compound & space group & functional & onset of direct absorption at 1 per μm [eV] & computed onset above band gap [eV] & onset of direct absorption at 10 per μm [eV] & direct absorption at 589 nm [per μm] & efficiency of an ideal solar cell 0.5 μm thick by direct absorption [%] \\
\hline
LiPtInO4 & Imma & r2SCAN shifted to the HSE06 gap & 4.15 & 0.83 & 4.66 & 0.00 & 0.0 \\
monoclinic NH4Gd(C2O4)2·H2O & P2/c & r2SCAN+rVV10 shifted to the HSE06 gap & 5.41 & 0.52 & 6.09 & 0.00 & 0.0 \\
trigonal Rb2LiFeH6 & P-3m1 & r2SCAN shifted to the HSE06 gap & 4.40 & 0.89 & 6.65 & 0.00 & 0.1 \\
monoclinic Rb2SrThS4 & P2/m & r2SCAN+rVV10 shifted to the HSE06 gap & 3.80 & 0.60 & 4.11 & 0.00 & 0.9 \\
tetragonal Cd2ZrF8 & I-42m & r2SCAN shifted to the HSE06 gap & 7.43 & 0.57 & 7.96 & 0.00 & 0.0 \\
rhombohedral NaSc2PaO6 & R3 & r2SCAN shifted to the HSE06 gap & 5.22 & 0.01 & 5.71 & 0.00 & 0.0 \\
C2H4Cl2 & Pnma & r2SCAN+rVV10 shifted to the HSE06 gap & 7.12 & 0.24 & 7.38 & 0.00 & 0.0 \\
orthorhombic Mg6NiFeO8 & Pmmm & r2SCAN+U shifted to the HSE06 gap & 4.51 & 1.27 & 4.65 & 0.00 & 0.2 \\
NaSn4(PO4)3 & R3c & r2SCAN shifted to the HSE06 gap & 4.85 & 0.01 & 4.95 & 0.00 & 0.0 \\
triclinic ZnCo2SbO6 & P1 & r2SCAN+U shifted to the HSE06 gap & 3.23 & 0.08 & 3.31 & 0.00 & 2.6 \\
triclinic C12H12Cl4N2O2U & P-1 & r2SCAN+rVV10 shifted to the HSE06 gap & 3.12 & 0.00 & 3.12 & 0.00 & 3.3 \\
monoclinic CeSeBr & P2_1/c & r2SCAN+rVV10 shifted to the HSE06 gap & 3.28 & 0.03 & 3.33 & 0.00 & 1.8 \\
monoclinic C2H8BrN & C2/c & r2SCAN+rVV10 shifted to the HSE06 gap & 6.32 & 0.22 & 6.58 & 0.00 & 0.0 \\
triclinic Na7Fe3O8 & P-1 & r2SCAN+U shifted to the HSE06 gap & 3.98 & 0.29 & 4.48 & 0.00 & 0.2 \\
monoclinic CaCr3O(PO4)3 & P2_1/m & r2SCAN+U shifted to the HSE06 gap & 3.16 & 0.19 & 5.45 & 0.00 & 2.4 \\
tetragonal SrPbZn2F8 & I-4 & r2SCAN shifted to the HSE06 gap+SOC & 6.22 & 0.00 & 6.28 & 0.00 & 0.0 \\
trigonal SrVSbO6 & P-31c & r2SCAN shifted to the HSE06 gap & 3.42 & 0.18 & 3.71 & 0.00 & 1.6 \\
monoclinic Y2HgO4 & C2/m & r2SCAN shifted to the HSE06 gap & 3.95 & 0.24 & 4.56 & 0.00 & 0.1 \\
triclinic ZnGaCl4 & P-1 & r2SCAN+rVV10 shifted to the HSE06 gap & 4.39 & 0.14 & 4.99 & 0.00 & 0.0 \\
monoclinic RbK2TlCl4 & P2/m & r2SCAN+rVV10 shifted to the HSE06 gap & 5.21 & 0.09 & 5.49 & 0.00 & 0.0 \\
LiTlAgCl3 & P21/m & r2SCAN+rVV10 shifted to the HSE06 gap & 4.19 & 0.09 & 4.45 & 0.00 & 0.0 \\
tetragonal PbScO2F & P4mm & r2SCAN shifted to the HSE06 gap & 3.84 & 0.20 & 4.88 & 0.00 & 0.2 \\
triclinic C9H14Cl4 & P-1 & r2SCAN+rVV10 shifted to the HSE06 gap & 6.06 & 0.08 & 7.18 & 0.00 & 0.0 \\
rhombohedral Fr2TiTe3O12 & R-3m & r2SCAN shifted to the HSE06 gap & 3.83 & 0.56 & 4.19 & 0.00 & 0.2 \\
orthorhombic BaMgHgF6 & Imma & r2SCAN shifted to the HSE06 gap & 5.21 & 0.64 & 5.76 & 0.00 & 0.0 \\
triclinic Sr4Zr3TiO12 & P-1 & r2SCAN shifted to the HSE06 gap & 4.54 & 0.30 & 4.97 & 0.00 & 0.0 \\
C2H13B11KNO & C2/m & r2SCAN+rVV10 shifted to the HSE06 gap & 6.27 & 0.19 & 6.33 & 0.00 & 0.0 \\
triclinic RbMn(CO3)2 & P-1 & r2SCAN+U shifted to the HSE06 gap & 3.09 & 0.11 & 3.55 & 0.00 & 2.6 \\
AlTeBr & P21/c & r2SCAN+rVV10 shifted to the HSE06 gap & 3.81 & 0.19 & 4.12 & 0.00 & 0.2 \\
triclinic C18H30F2O2P2 & P-1 & r2SCAN+rVV10 shifted to the HSE06 gap & 4.00 & 0.02 & 4.00 & 0.00 & 0.0 \\
triclinic Cs2H3AsSeO8 & P-1 & r2SCAN shifted to the HSE06 gap & 6.49 & 0.40 & 7.36 & 0.00 & 0.0 \\
monoclinic GdCd4O(BO3)3 & Cm & r2SCAN shifted to the HSE06 gap & 4.74 & 1.03 & 5.70 & 0.00 & 0.0 \\